{"formula": "CdAl₂SnO₆", "sg": "R3", "case": "substitutional Tl impurity at the Cd site, 1-in-7 replacement", "xc": "GAM", "remark": "doubtful: the moment doesn't fit the electron count, so bands are partly filled on this k-mesh", "total spin magnetic moment of the cell [μB]": 0.749, "largest atomic spin magnetic moment [μB]": 0.282}
{"formula": "gadolinium oxide chloride", "sg": "P4/nmm", "case": "substitutional Br impurity at the Cl site, 1-in-8 replacement", "xc": "SOGGA", "total spin magnetic moment of the cell [μB]": 56, "largest atomic spin magnetic moment [μB]": 6.783}
{"formula": "GdNi2O4", "sg": "I41/a", "case": "neutral Ni-on-Gd antisite, 28-atom cell", "xc": "hybrid DFT (HSE06)", "total spin magnetic moment of the cell [μB]": 28, "largest atomic spin magnetic moment [μB]": 6.953}
{"formula": "LaAuO₃", "sg": "P2₁/m", "case": "substitutional Mg impurity at the Au site, 1-in-6 replacement", "xc": "r2SCAN+rVV10", "total spin magnetic moment of the cell [μB]": 1, "largest atomic spin magnetic moment [μB]": 0.162}
{"formula": "Sr₃Ga₃Ge₂TaO₁₄", "sg": "P321", "case": "neutral Sr vacancy, 46-atom supercell", "xc": "DFT (r2SCAN)", "total spin magnetic moment of the cell [μB]": 2, "largest atomic spin magnetic moment [μB]": 0.442}
{"formula": "Na₂ThF₆", "sg": "P-31m", "case": "neutral F vacancy, 27-atom supercell", "xc": "DFT (LDA)", "total spin magnetic moment of the cell [μB]": 1, "largest atomic spin magnetic moment [μB]": 0.241}
{"formula": "In₃Ga₂As₄Sb", "sg": "R3m", "case": "substitutional Hg impurity at the Ga site (site 2 of 2), 1-in-8 replacement", "xc": "DFT (r2SCAN)", "remark": "doubtful: the moment doesn't fit the electron count, so bands are partly filled on this k-mesh", "total spin magnetic moment of the cell [μB]": 0.625, "largest atomic spin magnetic moment [μB]": 0.062}
{"formula": "ordered Cd₀.₃₇₅Hg₀.₆₂₅Te", "sg": "Cm", "case": "substitutional Bi impurity at the Te site (site 6 of 8), 1-in-16 replacement", "xc": "DFT (r2SCAN)", "remark": "doubtful: the moment doesn't fit the electron count, so bands are partly filled on this k-mesh", "total spin magnetic moment of the cell [μB]": 0.665, "largest atomic spin magnetic moment [μB]": 0.149}
{"formula": "In₄Ga₃Sb₇", "sg": "Cm", "case": "neutral Sb-on-Ga antisite defect (site 1 of 3), 42-atom supercell", "xc": "HISS", "remark": "doubtful", "total spin magnetic moment of the cell [μB]": 0.491, "largest atomic spin magnetic moment [μB]": 0.062}
{"formula": "AsOF", "sg": "P2₁", "case": "neutral As vacancy, 36-atom supercell", "xc": "rVV10", "total spin magnetic moment of the cell [μB]": 1, "largest atomic spin magnetic moment [μB]": 0.205}
{"formula": "sodium hexafluorogallate", "sg": "R-3", "case": "substitutional Ge impurity at the Ga site, 1-in-4 replacement", "xc": "BEEF-vdW", "total spin magnetic moment of the cell [μB]": 1, "largest atomic spin magnetic moment [μB]": 0.371}
{"formula": "K2NiF4-type calcium orthosilicate", "sg": "I4/mmm", "case": "substitutional Er impurity at the Ca site, 1-in-10 replacement", "xc": "mTASK", "total spin magnetic moment of the cell [μB]": 2.031, "largest atomic spin magnetic moment [μB]": 2.207}
{"formula": "keatite (SiO2)", "sg": "P43212", "case": "Cr substituting for Si (site 1 of 2), 1 in 12", "xc": "TM", "total spin magnetic moment of the cell [μB]": 2.006, "largest atomic spin magnetic moment [μB]": 1.696}
{"formula": "FeAlF6", "sg": "P-31c", "case": "neutral Al interstitial, 48-atom cell", "xc": "DFT (PBEsol)", "total spin magnetic moment of the cell [μB]": 27, "largest atomic spin magnetic moment [μB]": 3.913}
{"formula": "ferroelectric alpha-dipotassium tetrabromozincate", "case": "neutral Br vacancy (site 4 of 4), 28-atom supercell", "xc": "MGGAC", "total spin magnetic moment of the cell [μB]": 0.999, "largest atomic spin magnetic moment [μB]": 0.261}
{"formula": "Ca₂MnSbO₆", "sg": "C2/m", "case": "neutral O vacancy (3-fold site), 40-atom supercell", "xc": "DFT (r2SCAN)", "remark": "not the ground state", "total spin magnetic moment of the cell [μB]": 16, "largest atomic spin magnetic moment [μB]": 3.429}